{"compound": "Al₄Ba₂GeSi₃", "space_group": "#115", "system": "point defect V_Al× (site 1 of 3), 30-atom cell, from the pure elements", "method": "MS0", "remark": "doubtful: it includes the strain energy of another functional's geometry", "formation enthalpy [eV]": -0.34}
{"compound": "Ti3Mo4RuN8", "space_group": "Cm", "system": "neutral N vacancy (site 5 of 8), 32-atom cell, from the pure elements", "method": "r²SCAN", "formation enthalpy [eV]": 3.02}